Calculated properties

Task: estimate the PET-OMat-S (machine-learned potential) result for Cu2TlS2 [I4/mmm, tetragonal].
Answer: formation energy -0.27 eV per atom

Q: What does PBEsol+D3 give for the (11-20) surface of InGaSb2 [P3m1] (9.1 Å film)?
A: The ionization energy is 4.69 eV.

Q: What does DFT-LDA give for Cs2Zn2B2As3PO16 [P1, triclinic]?
A: The formation energy is -2.10 eV per atom.

Task: estimate the MACE-MPA-0 (machine-learned potential) result for a (101)-oriented surface of dinickel boride [I4/mcm, tetragonal] (8.1 Å thick).
Answer: surface energy 2.85 J/m²

Task: estimate the r2SCAN meta-GGA result for a neutral hydrogen vacancy defect (site 2 of 2) in LiH2N [C2, monoclinic] (32-atom supercell).
Answer: mean outward shift of the defect site's first shell of neighbours 0.037 Å and largest shift of a host atom 1.126 Å

Task: estimate the RPBE result for TiRu2IrO8 [P2/m] (remark: doubtful: it includes the strain energy of another functional's geometry).
Answer: formation energy -1.27 eV per atom

Q: What does HSE06+D3(BJ) give for a film, in (110) orientation, of gallium bismuthide (thickness ≈ 11 Å, Sb substituted for the outermost Bi)?
A: The electron affinity is 4.16 eV.

Task: estimate the DFT-LDA result for a boron atom occupying a silicon lattice site (6-fold site) in ordered Ge1.5Si1.5N4 [Imm2, orthorhombic] (1/6 substitution).
Answer: net spin moment of the cell 0.992 μB and largest spin moment on one atom 0.441 μB